Computed values

formula; space group; functional; result
NiRuAs6; C2/m; r2SCAN; "Ni 3d partial density of states at the Fermi level per eV per Ni atom 0.064; Ru 4d partial density of states at the Fermi level per eV per Ru atom 0.030; As 4s partial density of states at the Fermi level per eV per As atom 0.005; As 4p partial density of states at the Fermi level per eV per As atom 0.018"
La-Zn compound LaZn₂; P6̄2m; r2SCAN; "La 5d partial density of states at the Fermi level per eV per La atom 1.03; La 4f partial density of states at the Fermi level per eV per La atom 0.10; Zn 3d partial density of states at the Fermi level per eV per Zn atom 0.009"
Mg-Ag compound MgAg₆; R3̄m; r2SCAN; Ag 4d partial density of states at the Fermi level per eV per Ag atom 0.037
GePdSiY₂; C2/m; r2SCAN; "Y 4d partial density of states at the Fermi level per eV per Y atom 0.54; Pd 4d partial density of states at the Fermi level per eV per Pd atom 0.20; Ge 4s partial density of states at the Fermi level per eV per Ge atom 0.008; Ge 4p partial density of states at the Fermi level per eV per Ge atom 0.15; Si 3p partial density of states at the Fermi level per eV per Si atom 0.29"
Ba-Sr-In-Ga compound Ba₂Sr₃InGa₅; P6̄m2; r2SCAN; "Ba 5d partial density of states at the Fermi level per eV per Ba atom 0.60; Sr 4d partial density of states at the Fermi level per eV per Sr atom 0.51; In 5s partial density of states at the Fermi level per eV per In atom 0.010; In 5p partial density of states at the Fermi level per eV per In atom 2.13; Ga 4s partial density of states at the Fermi level per eV per Ga atom 0.034; Ga 4p partial density of states at the Fermi level per eV per Ga atom 0.40"
SrIn3Ga2; Immm; r2SCAN; "Sr 4d partial density of states at the Fermi level per eV per Sr atom 0.32; In 5s partial density of states at the Fermi level per eV per In atom 0.090; In 5p partial density of states at the Fermi level per eV per In atom 0.26; Ga 4s partial density of states at the Fermi level per eV per Ga atom 0.084; Ga 4p partial density of states at the Fermi level per eV per Ga atom 0.23"
Hf₂CuGe₂ (hafnium copper germanide); C2/m; r2SCAN; "Hf 5d partial density of states at the Fermi level per eV per Hf atom 0.65; Cu 3d partial density of states at the Fermi level per eV per Cu atom 0.12; Ge 4s partial density of states at the Fermi level per eV per Ge atom 0.012; Ge 4p partial density of states at the Fermi level per eV per Ge atom 0.15"
La₂SiTe; R3̄m; r²SCAN+rVV10; "La 5d partial density of states at the Fermi level per eV per La atom 0.079; La 4f partial density of states at the Fermi level per eV per La atom 0.021; Si 3p partial density of states at the Fermi level per eV per Si atom 0.16; Te 5s partial density of states at the Fermi level per eV per Te atom 0.00; Te 5p partial density of states at the Fermi level per eV per Te atom 0.046"
Sr₂IrPdN (strontium iridium palladium nitride); P4/mmm; r2SCAN; "Sr 4d partial density of states at the Fermi level per eV per Sr atom 0.22; Ir 5d partial density of states at the Fermi level per eV per Ir atom 0.45; Pd 4d partial density of states at the Fermi level per eV per Pd atom 0.14; N 2p partial density of states at the Fermi level per eV per N atom 0.20"
RuNbO₄ (ruthenium niobium oxide); I4₁md; r2SCAN; "Ru 4d partial density of states at the Fermi level per eV per Ru atom 0.47; Nb 4d partial density of states at the Fermi level per eV per Nb atom 0.035; O 2p partial density of states at the Fermi level per eV per O atom 0.036"
Ca₂MgAgN (calcium magnesium silver nitride); P4/mmm; r2SCAN; "Ca 3d partial density of states at the Fermi level per eV per Ca atom 0.43; Ag 4d partial density of states at the Fermi level per eV per Ag atom 0.017; N 2p partial density of states at the Fermi level per eV per N atom 0.17"
AsSb₂Sc₄Te; P2/m; r2SCAN; "Sc 3d partial density of states at the Fermi level per eV per Sc atom 0.48; Sb 5s partial density of states at the Fermi level per eV per Sb atom 0.002; Sb 5p partial density of states at the Fermi level per eV per Sb atom 0.069; As 4s partial density of states at the Fermi level per eV per As atom 0.002; As 4p partial density of states at the Fermi level per eV per As atom 0.049; Te 5s partial density of states at the Fermi level per eV per Te atom 0.003"
ordered NbSe₀.₅S₁.₅; P3m1; r²SCAN+rVV10; "Nb 4d partial density of states at the Fermi level per eV per Nb atom 0.99; Se 4p partial density of states at the Fermi level per eV per Se atom 0.065; S 3p partial density of states at the Fermi level per eV per S atom 0.15"
LaRhC₂ (lanthanum rhodium carbide); Amm2; r2SCAN; "La 5d partial density of states at the Fermi level per eV per La atom 0.14; La 4f partial density of states at the Fermi level per eV per La atom 0.041; Rh 4d partial density of states at the Fermi level per eV per Rh atom 0.20; C 2p partial density of states at the Fermi level per eV per C atom 0.077"
VFe3Pt4; Pmma; r2SCAN; "V 3d partial density of states at the Fermi level per eV per V atom 1.00; Fe 3d partial density of states at the Fermi level per eV per Fe atom 0.63; Pt 5d partial density of states at the Fermi level per eV per Pt atom 0.23"
TiVP₂ (titanium vanadium phosphide); P3̄m1; r2SCAN; "Ti 3d partial density of states at the Fermi level per eV per Ti atom 0.99; V 3d partial density of states at the Fermi level per eV per V atom 0.88; P 3p partial density of states at the Fermi level per eV per P atom 0.096"
Ba-Au-Sn-Bi compound BaAu₂SnBi; I4̄m2; r²SCAN+rVV10; "Ba 5d partial density of states at the Fermi level per eV per Ba atom 0.38; Au 5d partial density of states at the Fermi level per eV per Au atom 0.092; Sn 5s partial density of states at the Fermi level per eV per Sn atom 0.050; Sn 5p partial density of states at the Fermi level per eV per Sn atom 0.54; Bi 6s partial density of states at the Fermi level per eV per Bi atom 0.026; Bi 6p partial density of states at the Fermi level per eV per Bi atom 0.34"
Y6RhGa2; P-62m; r2SCAN; "Y 4d partial density of states at the Fermi level per eV per Y atom 0.43; Rh 4d partial density of states at the Fermi level per eV per Rh atom 0.10; Ga 4s partial density of states at the Fermi level per eV per Ga atom 0.007; Ga 4p partial density of states at the Fermi level per eV per Ga atom 0.29"
Pa-Pu-Zn compound PaPu₂Zn₆; R3̄m; r2SCAN; "Pa 6d partial density of states at the Fermi level per eV per Pa atom 0.41; Pa 5f partial density of states at the Fermi level per eV per Pa atom 0.65; Pu 6d partial density of states at the Fermi level per eV per Pu atom 0.30; Pu 5f partial density of states at the Fermi level per eV per Pu atom 0.63; Zn 3d partial density of states at the Fermi level per eV per Zn atom 0.007"
CaYNi2Si4; Amm2; r2SCAN; "Ca 3d partial density of states at the Fermi level per eV per Ca atom 0.25; Y 4d partial density of states at the Fermi level per eV per Y atom 0.49; Ni 3d partial density of states at the Fermi level per eV per Ni atom 0.32; Si 3p partial density of states at the Fermi level per eV per Si atom 0.23"
Hf-Ni-Zn compound HfNi₂Zn; Fm3̄m; r2SCAN; "Hf 5d partial density of states at the Fermi level per eV per Hf atom 0.71; Ni 3d partial density of states at the Fermi level per eV per Ni atom 0.54; Zn 3d partial density of states at the Fermi level per eV per Zn atom 0.011"
Al₃Cu₂Hf₂NiTi; Amm2; r2SCAN; "Hf 5d partial density of states at the Fermi level per eV per Hf atom 0.65; Ti 3d partial density of states at the Fermi level per eV per Ti atom 1.04; Ni 3d partial density of states at the Fermi level per eV per Ni atom 0.21; Cu 3d partial density of states at the Fermi level per eV per Cu atom 0.14; Al 3p partial density of states at the Fermi level per eV per Al atom 0.21"
epsilon-Cu₃Sb; -; r2SCAN; "Cu 3d partial density of states at the Fermi level per eV per Cu atom 0.076; Sb 5s partial density of states at the Fermi level per eV per Sb atom 0.082; Sb 5p partial density of states at the Fermi level per eV per Sb atom 0.32"
Pd-In-Ga compound PdInGa₂; Cmcm; r2SCAN; "Pd 4d partial density of states at the Fermi level per eV per Pd atom 0.13; In 5s partial density of states at the Fermi level per eV per In atom 0.080; In 5p partial density of states at the Fermi level per eV per In atom 0.14; Ga 4s partial density of states at the Fermi level per eV per Ga atom 0.061; Ga 4p partial density of states at the Fermi level per eV per Ga atom 0.25"
Y-Ag-Al compound Y₂Ag₂Al₃; C2/m; r2SCAN; "Y 4d partial density of states at the Fermi level per eV per Y atom 0.67; Ag 4d partial density of states at the Fermi level per eV per Ag atom 0.057; Al 3p partial density of states at the Fermi level per eV per Al atom 0.30"
Rh-Pt-Sn compound Rh₃PtSn₄; Pm; r2SCAN; "Rh 4d partial density of states at the Fermi level per eV per Rh atom 0.37; Pt 5d partial density of states at the Fermi level per eV per Pt atom 0.18; Sn 5s partial density of states at the Fermi level per eV per Sn atom 0.049; Sn 5p partial density of states at the Fermi level per eV per Sn atom 0.33"
Lu2CoGa8; P4/mmm; r2SCAN; "Lu 5d partial density of states at the Fermi level per eV per Lu atom 0.38; Lu 4f partial density of states at the Fermi level per eV per Lu atom 0.007; Co 3d partial density of states at the Fermi level per eV per Co atom 0.70; Ga 4s partial density of states at the Fermi level per eV per Ga atom 0.071; Ga 4p partial density of states at the Fermi level per eV per Ga atom 0.21"
Ti-Cr-Rh-Ga compound TiCrRhGa; F4̄3m; r2SCAN; "Ti 3d partial density of states at the Fermi level per eV per Ti atom 1.01; Cr 3d partial density of states at the Fermi level per eV per Cr atom 0.92; Rh 4d partial density of states at the Fermi level per eV per Rh atom 0.55; Ga 4s partial density of states at the Fermi level per eV per Ga atom 0.045; Ga 4p partial density of states at the Fermi level per eV per Ga atom 0.32"
rock-salt AsHo; -; r2SCAN; "Ho 5d partial density of states at the Fermi level per eV per Ho atom 0.085; As 4s partial density of states at the Fermi level per eV per As atom 0.00; As 4p partial density of states at the Fermi level per eV per As atom 0.075"
Mg-Pd-Cu compound Mg₃PdCu₂; P3̄m1; r2SCAN; "Pd 4d partial density of states at the Fermi level per eV per Pd atom 0.15; Cu 3d partial density of states at the Fermi level per eV per Cu atom 0.062"
La-Ag-In compound La₃Ag₄In₂; C2/m; r2SCAN; "La 5d partial density of states at the Fermi level per eV per La atom 1.02; La 4f partial density of states at the Fermi level per eV per La atom 0.14; Ag 4d partial density of states at the Fermi level per eV per Ag atom 0.065; In 5s partial density of states at the Fermi level per eV per In atom 0.042; In 5p partial density of states at the Fermi level per eV per In atom 1.08"
La4Mn2As5; P-3m1; r²SCAN+rVV10; "La 5d partial density of states at the Fermi level per eV per La atom 0.40; La 4f partial density of states at the Fermi level per eV per La atom 0.050; Mn 3d partial density of states at the Fermi level per eV per Mn atom 0.48; As 4s partial density of states at the Fermi level per eV per As atom 0.001; As 4p partial density of states at the Fermi level per eV per As atom 0.054"